DFT results

Crystal & Symmetry & System & Method & Gd-O bond length (3 nearest O atoms) [Å] & Gd–O bond-stretching stiffness for each of the 3 O atoms closest to Gd [eV/Å²] & d(Gd–O) for the 4th–6th nearest O atoms [Å] & Bond-stretching force constant k between Gd and its 4th through 6th closest O atoms [eV/Å²] \\
\hline
indium gallium zinc oxide & R3m, #160 & indium-site gadolinium, ordered host, defect in charge state 0 & DFT (r2SCAN) & 2.28 & 4.8 & 2.32 & 3.2 \\